Simulation summary

* (001)-oriented rock-salt tin telluride surface, thickness t = 9.4 Å: rSCAN electron affinity 3.89 eV; vs experiment: SnTe (cubic, Fm-3m): electron affinity 4.5 eV (298 K)